Computed values

compound & space group & system & theory & result \\
\hline
GaAl3As2PSb & Pm & +1% biaxial strain in the (001) plane & HSE06 & min. optical phonon freq. at Γ (imag. as negative) 60.94 cm^-1 \\
WNi$_3$In$_2$ intermetallic & P4/mmm & - & HSEsol & min. optical phonon freq. at Γ (imag. as negative) 88.16 cm^-1 \\
magnesium cobalt germanide MgCoGe & P4/nmm & - & PET-OMAD-S (machine-learned potential) & min. optical phonon freq. at Γ (imag. as negative) 138.6 cm^-1 \\
hexagonal close-packed Al & - & under uniaxial strain of +1.6% in the [0001] direction & PBEsol & min. optical phonon freq. at Γ (imag. as negative) 138.2 cm^-1 \\
BaSrAl$_2$Ga$_2$O$_8$ & P-3 & +1% biaxial strain parallel to (0001), zero out-of-plane strain & r2SCAN & min. optical phonon freq. at Γ (imag. as negative) 64.38 cm^-1; mean clamped-ion dielectric constant 3.062; orientationally averaged refractive index in the long-wavelength limit 1.750; birefringence Δn (n$_e$ − n$_o$) -0.049 \\
RbReCl6 & R-3 & +1% biaxial strain in the (10-10) plane, other dimensions held & SevenNet-0 (machine-learned potential) & min. optical phonon freq. at Γ (imag. as negative) 23.12 cm^-1 \\
scandium nickel antimonide Sc$_2$NiSb & Amm2 & - & PBEsol & min. optical phonon freq. at Γ (imag. as negative) 94.22 cm^-1 \\
TiSnO4 & I-4m2 & +3% biaxial strain in the (001) plane & PBEsol & min. optical phonon freq. at Γ (imag. as negative) -105.7 cm^-1 \\